Calculations on InTeCl (indium telluride chloride) (space group P21/c, #14) with HSE06 yield a calculated direct band gap of 2.53 eV, a calculated band-gap energy (incl. SOC) of 2.37 eV and a calculated direct band gap with SOC of 2.37 eV.